First-principles data

When a Cl interstitial (Cl(i)) in hafnium diboride (space group P6/mmm, no. 191) (other low-energy Cl position, 1 B + 3 Hf coordination, distance to nearest ideal B site 1.28 Å) is calculated with r2SCAN meta-GGA, the ħω_min of the three Cl normal modes (frozen host) is 61 meV, the intermediate ħω of the three localized Cl modes in a rigid host lattice is 69 meV and the ħω_max of the three Cl modes (fixed host) is 69 meV. We ran optB88-vdW on rev-vdW-DF2 geometries on an ordered monolayer of the carboxylic acid C13H23F3O2 (R-COOH → RCOO* + ½ H2, R = 12,12,12-trifluorododecyl) on bare TiN(100) (remark: not checked against measurements; a small difference, which magnifies errors) and found that its energy change per molecule added on taking the packing density from 3.20 to 3.74 per nm² (negative if energy is released) is -4.1 eV and its energy change per molecule added on taking the packing density from 3.74 to 4.48 per nm² (negative if energy is released) is -4.3 eV. We ran ωB97X-D3(BJ) on gaseous Y(NHMe)3 (name: tris(methylamido)yttrium) and found that its r(Y-N) (center to ligand) is 2.158 angstrom, its smallest nitrogen–yttrium–nitrogen angle is 119 ° and its largest N–Y–N bond angle is 121 °. When Nb/1H-MoSe2 monolayer with one upper-face Se monovacancy (one Nb atom, no substrate) is calculated with rev-vdW-DF2 on r2SCAN+rVV10 geometries (remark: the same calculation in r2SCAN+rVV10 missed its lab check), the binding energy at the most stable site, relative to the free atom (positive = bound) is 5.94 eV and the lowest-energy-site energy with respect to an adatom on the pristine monolayer is -3.48 eV. When the O–Mg complex (O(N)–Mg(B)) in h-boron nitride (space group P63/mmc, no. 194) (at the measured lattice, charge +1, spin 1/2, about Cs symmetry, nucleus: B with 3 N at 1.43 to 1.47 Å, 1.43 Å from the atom with the most spin, mean of 2 alike) is calculated with r2SCAN on HSE06 geometries, the CQ(¹¹B) is 3.65 MHz and the spin-up minus spin-down electron count in the atom's Voronoi cell is 0.007 electrons. When a freestanding Hf0.5Zr0.5O2 membrane with (101) faces and 8 cation layers, derived from the polar oIII polymorph (Pca2_1) (polarization along c, alternating Hf and Zr planes, biaxially strained by +1.5%, passivated with 1 OH⁻ (positive face) and 1 H⁺ (negative face) per 38 Å² cell) is calculated with r2SCAN+rVV10 (remark: not checked against measurements), the average bond length in cation layer 7 from the positive polar surface is 2.145 angstrom and the average bond length in cation layer 8 from the positive polar surface is 2.072 angstrom. We ran G0W0@ωB97X-D3(BJ)//ωB97X-D3(BJ) on gaseous Pt(CO)3 (name: tricarbonylplatinum) (remark: not checked against measurements) and found that its ionisation energy of occupied level 1, counted from the highest, degenerate levels grouped is 9.3 eV, its ionisation energy of occupied level 2, counted from the highest, degenerate levels grouped is 9.7 eV, its ionisation energy of occupied level 3, counted from the highest, degenerate levels grouped is 10.5 eV, its ionisation energy of occupied level 4, counted from the highest, degenerate levels grouped is 16.2 eV, its ionisation energy of occupied level 5, counted from the highest, degenerate levels grouped is 16.5 eV and its ionisation energy of occupied level 6, counted from the highest, degenerate levels grouped is 17.2 eV. We ran HSE06 hybrid DFT on interstitial H (charge 0; as H on metal; nearest metals Zn at 1.8 Å, In at 2.0 Å, In at 2.7 Å, Zn at 2.9 Å and Zn at 3.6 Å) in amorphous 5:1:3 indium-gallium-zinc oxide (remark: not checked against measurements; a learned potential made the glass; the structure isn't a minimum in HSE06) and found that its ½[ε(q+1/q) − ε(q/q−1)], positive if this form is never stable, counting only the hydride at -1 is 2.33 eV. When Cd on Si's site in ZrSi2 (space group Cmcm) (the lowest of the inequivalent sites) is calculated with r2SCAN meta-GGA (remark: not checked against measurements), the solution energy of Cd relative to bulk Cd and bulk Si is 0.72 eV. When the formation of Ti(CH3)Cl2* and HCl* from Ti(CH3)Cl3* and H* on the Si-terminated (021) surface of C49-TiSi2 (lattice constants a < c < b) is calculated with harmonic transition-state theory on rev-vdW-DF2 (remark: this method missed its lab check on barriers; an adsorbed state has a lower form, perhaps behind a barrier; only an estimate, as no saddle converged), the log10 of the forward rate constant in s⁻¹ at 200 °C, per site at unit coverages is 3.6, the log10 of the forward rate constant in s⁻¹ at 300 °C, per site at unit coverages is 5.2 and the log10 of the forward rate constant in s⁻¹ at 400 °C, per site at unit coverages is 6.3. When the reaction Cu(hfac)(cod)* → Cu(cod)* + hfac* on Al-terminated θ-CuAl2(001) precovered with 15.9 Al per nm² (1.83 nm² cell, cod: 1,5-cyclooctadiene, hfac: hexafluoroacetylacetonate) is calculated with harmonic transition-state theory on rev-vdW-DF2 (remark: this method missed its lab check on clean surfaces' barriers; the surface itself rearranges; the saddle has no imaginary mode on a rigid slab; may be too fast, as any rise to the separated fragments isn't counted), the 200 °C forward rate constant, log10(k/s⁻¹) is 10.5, the 300 °C forward rate constant, log10(k/s⁻¹) is 10.9 and the 400 °C forward rate constant, log10(k/s⁻¹) is 11.1. We ran HSE06 ΔSCF on r2SCAN geometries on Ti on Hf's site next to a vacancy of O in HfSiO4 (space group I41/amd) (charge +2, atom: Hf with 7 O at 2.06 to 2.35 Å, 2.4 Å from the defect) (remark: such values missed their lab check, which had only other elements; the frozen core may make Hf's shifts 10 to 20% too large) and found that its Hf 4f core-level shift relative to the perfect crystal is 0.77 eV.